Within r2SCAN+rVV10, Ba3Zn4 (space group Cmcm) is found to have a theoretical energy band gap of 0.00 eV.
Within r2SCAN, NpIn3 (space group Pm-3m) is found to have a theoretical energy band gap of 0.00 eV.